{"formula": "intermetallic CaPb2Bi2", "sg": "R-3m, no. 166", "xc": "r²SCAN", "net magnetic moment μ [Bohr magnetons per atom]": 0.00}
{"formula": "Ba2ZnWO6 (barium zinc tungsten oxide)", "sg": "P-3m1, no. 164", "xc": "r2SCAN+rVV10", "E_form [eV atom⁻¹]": -2.76}
{"formula": "CaBiOBr2F", "sg": "P4/nmm, no. 129", "xc": "HSE06", "calculated E_gap [eV]": 3.35}
{"formula": "WAl2C3 (tungsten aluminum carbide)", "sg": "Cmc2_1, no. 36", "xc": "r²SCAN", "calculated E_gap [eV]": 1.23}
{"formula": "ZrSiSe", "sg": "P4/nmm, no. 129", "xc": "r2SCAN+rVV10", "weighted surface energy of the Wulff shape [J/m2]": 0.80, "proportion of the equilibrium particle surface occupied by the dominant facet type [%]": 65, "flatness of the Wulff construction": 3.86, "elongation of the equilibrium morphology": 1, "equilibrium morphology sphericity": 0.69, "E_form (5 nm NP) [eV atom⁻¹]": -1.076}
{"formula": "DyCu31O48 (dysprosium copper oxide)", "sg": "R3, no. 146", "xc": "r2SCAN+U", "remark": "4f moments left out", "net magnetic moment μ [Bohr magnetons per atom]": 0.03}
{"formula": "Ca3La2Sb3O14", "sg": "C2/m", "xc": "r²SCAN", "remark": "the magnetic order is undecided", "net magnetic moment μ [Bohr magnetons per atom]": 0.05}
{"formula": "Pd5Ge2 (palladium germanide)", "sg": "C2/c, no. 15", "xc": "r²SCAN", "density ρ [g/cm3]": 10.46, "E_compound − E_competing phases [meV atom⁻¹]": 49, "E_coh [eV atom⁻¹]": 4.47, "N(EF) [per eV per atom]": 0.30}